SrNi$_{4}$Sn$_{2}$, thin film exposing the (101) face, about 8 Å thick, with Cu for the outermost Ni; DFT-PBEsol; ⟨d$_{NN}$⟩: 2.528 Å; thickness between the outermost atoms: 7.634 Å; substituent–host NN distance in the slab: 2.326 Å
(010)-oriented La$_{2}$ZnSi surface (P2$_{1}$/m, no. 11), 8.2 Å film; r2SCAN+SOC; work function Φ: 2.59 eV
ZrTiSe$_{3}$Te (P3m1, no. 156), Hf atom occupying a Ti lattice site (HfTi), 1 in 4; HSE06+D3(BJ); substitutional energy: -0.53 eV
Ti2Ta5 (I4/mmm), neutral C interstitial, 35-atom cell; BEEF-vdW; N(E) within ~0.4 eV of E$_{F}$: 1.402 states/eV per atom
InBPAs (Pmm2, no. 25), neutral In vacancy defect (VIn), 32-atom cell, from the pure elements; DFT (r2SCAN); E$_{f}$: 0.34 eV
CdZn$_{7}$S$_{6}$Te$_{2}$ (P3m1, no. 156); SevenNet-0+D3(BJ) (machine-learned potential); Voigt–Reuss–Hill shear modulus: 19.13 GPa; VRH Young's modulus: 52.35 GPa; single-crystal elastic constant C11: 93.02 GPa; single-crystal elastic constant C12: 56.09 GPa; single-crystal elastic constant C13: 46.65 GPa; single-crystal elastic constant C33: 110.6 GPa
PbFAt (P4/nmm), sheet, 1 layer; rev-vdW-DF2; electron affinity χ: 4.40 eV
Ag$_{2}$PO$_{4}$ (I4/mmm, no. 139); DFT (r2SCAN); a: 7.296 Å; c: 8.998 Å
(100)-oriented TiPd$_{7}$ surface (I4/mmm, no. 139), 9.7 Å film; DFT-PBEsol; work function Φ: 4.92 eV
SrPb$_{2}$O$_{2}$BrCl (P$\bar{1}$, no. 2); DFT (LDA); alloy formation enthalpy from the C2/m parent compounds SrPb$_{2}$O$_{2}$Cl$_{2}$ and SrPb$_{2}$O$_{2}$Br$_{2}$: 2.460 meV atom⁻¹
La2InGe2 (P4/mbm); hybrid DFT (HSE06); average volume per atom: 26.3 A^3/atom
Rb$_{2}$CrF$_{5}$ (P4/mmm, no. 123), O atom occupying a F lattice site (OF) (2-fold site), 1 in 20; hybrid DFT (HSE06); calculated energy gap between occupied and unoccupied states: 2.817 eV; net spin magnetisation per cell: 1 μB; maximum local spin moment: 2.561 μB